Calculated properties

4H-SiC, Mg–Mg complex (Mg(Si)–Mg(Si)), one Si(h) and one Si(k) site, total magnetic moment 5 μB in charge state +1 and 4 μB in charge state 0, metastable configuration for charge 0 by HSE06 + one-dimensional multiphonon theory (remark: the spin is unsure; from an extrapolated curve; such values missed their lab check badly, and real capture can be far faster) => direct nonradiative multiphonon hole capture cross section at T = 300 K, initial charge state 0 1.1e-14 cm², direct nonradiative multiphonon hole capture cross section at T = 150 K, initial charge state 0 1.6e-14 cm², direct nonradiative multiphonon hole capture cross section at T = 450 K, initial charge state 0 8.4e-15 cm², hole trapping coefficient at 300 K via direct multiphonon emission, trap charge state 0 prior to capture 9.9e-08 cm³/s, activation energy of the hole capture cross section near 300 K for charge state 0 -0.02 eV
GaN, Mn–Sn complex (Mn(Ga)–Sn(Ga)), total magnetic moment 4 μB for q = +1 and 5 μB for q = 0 by HISS + one-dimensional multiphonon theory with HSE06 coupling (remark: other routes probably dominate; such values missed their lab check badly, and real capture can be far faster) => σ_n (direct multiphonon, 300 K, q = +1) 2.6e-23 cm²
beta-Ga₂O₃ [C2/m], H–O complex (Hᵢ–Oᵢ), μ_tot(q = 0) = 1 μB, μ_tot(q = -1) = 0 μB, q = 0 in a metastable atomic configuration by HISS + one-dimensional multiphonon theory with HSE06 coupling (remark: one charge is never the lowest (negative U); such values missed their lab check badly, and real capture can be far faster) => σ_n (direct multiphonon, 300 K, q = 0) 2e-15 cm²